We ran PBE on a two-dimensional crystal of Bi2Sb2SeTe5 and found that its lattice constant a is 4.322 Å, its lattice constant b is 7.502 Å and its height between the outermost atoms is 7.445 Å.

We ran LDA on the (11-20) surface of L11 NiCu (R-3m) (7.4 Å film) (remark: doubtful: it includes the strain energy of another functional's geometry) and found that its surface energy is 2.61 J/m².

We ran PBE+D3 on a two-dimensional crystal of 4H-tin disulfide (layer count 4) (remark: doubtful) and found that its ionization energy is 6.59 eV. When SnS2 (P-3m1) is measured, the ionisation energy is 6.44 eV (single crystal, 300 K, slight surface contamination, possible band bending, XPS).

We ran PBEsol on C3NbTa2 (I4/mmm, #139) and found that its density of states within about 0.2 eV of the Fermi level is 0.281 states/eV per atom.

When sylvanite AgAuTe4 is calculated with r2SCAN, the calculated gap between filled and empty levels is 0.000 eV.

We ran PBEsol on ilmenite-type magnesium metagermanate and found that its lattice constant a is 4.970 Å, its lattice constant c is 13.79 Å, its density is 4.894 g/cm³, its mean distance to the nearest neighbour is 1.910 Å and its shortest distance between two atoms is 1.881 Å. Experiment gives it a = 4.94, c = 13.76 Å (hexagonal, single crystal) and a density of 4.97 g/cm³ (ilmenite).

We ran PBEsol on HgSeTeZn (11-20) (P3m1, #156) (slab thickness = 8.6 Å) and found that its electron affinity is 4.30 eV.

We ran r2SCAN on Ge3N8Si2Sn (Pm, #6) and found that its volume is 12.3 Å³ per atom.

When the (010) surface of Zn4S2SeTe (Cm) (6.1 Å film) is calculated with PBE, the surface energy is 0.32 J/m².

We ran PBEsol on an Al_Sc⁰ center in AlIn2O6Sc (R3, #146) (40-atom simulation cell, with respect to the elemental phases) and found that its formation energy is 1.64 eV.

When Ge2Pd2Sr (100) (I4/mmm, #139) (slab thickness = 8.7 Å) is calculated with WC, the work function is 3.54 eV.

When GeSiW (110) (I4mm, #107) (slab thickness = 6.9 Å) is calculated with PBEsol, the surface energy is 2.21 J/m².

We ran PBEsol on Co3Fe (001) (C2/c, #15) (slab thickness = 4.0 Å) and found that its calculated band gap is 0.00 eV.

When the (110) surface of chalcopyrite CuAlS2 (I-42d) (9.4 Å film) is calculated with LDA (remark: doubtful: it includes the strain energy of another functional's geometry), the surface energy is 0.72 J/m².

We ran r2SCAN on a neutral N vacancy (next to 2 Ge and 1 Si) in Ge5SiN8 (I-4) (28-atom cell) and found that its net spin moment of the cell is 1 μB and its largest spin moment on one atom is 0.099 μB.

When Rb4MoSe2S2 (Cmm2) is calculated with PET-OMat-S (machine-learned potential), the shear modulus (Hill average) is 6.07 GPa, the Young's modulus (Hill average) is 15.45 GPa, the highest zone-centre vibration of the computed cell is 359.2 cm⁻¹, the energy of mixing from Rb4MoS4 and Rb4MoSe4 in the P-43m structure is 0.027 meV/atom, the Poisson's ratio (Hill average) is 0.273 and the longitudinal speed of sound in a polycrystal is 2.411 km/s.

When La2S3Sc (Immm, #71) is calculated with AM05 (remark: doubtful: it includes the strain energy of another functional's geometry), the formation energy is -1.99 eV per atom.

When the (001) surface of Rh3Te4 (C2/m) (17.8 Å film) is calculated with PBEsol, the density of states within about 0.2 eV of the Fermi level is 0.686 states/eV per atom.

We ran MACE-MPA-0 (machine-learned potential) on a Sb_Si center in tantalum disilicide (P3112, #151) (1-in-18 replacement) and found that its substitution energy is 2.02 eV.

We ran r2SCAN on LuNbO8Si2 (I-4m2, #119) and found that its volume is 10.8 Å³ per atom.

We ran PBEsol on a V_Ti⁰ center (site 2 of 4) in N4Ti7Zr (Amm2, #38) (24 atoms per supercell) and found that its density of states within about 0.4 eV of the Fermi level is 0.637 states/eV per atom.

When O6Sr2TaTi (Fm-3m, #225) is calculated with revPBE (remark: doubtful: the cell and its end members may not have kept one structure), the energy of mixing from SrTiO3 and SrTaO3 in the Pm-3m structure is -52.36 meV/atom.

When a V_Ag⁰ center in AgCl2Li (R-3m, #166) (28 atoms per supercell) is calculated with PW91 (remark: doubtful), the net spin moment of the cell is 0.002 μB and the largest spin moment on one atom is 0.000 μB.

We ran revPBE on the (001) surface of fcc Fe (Fm-3m) (3.5 Å film) (remark: not the ground state) and found that its density of states at the Fermi level is 0.829 states/eV per atom, its spin polarisation near the Fermi level is -44.79 % and its largest spin moment on one atom is 2.785 μB.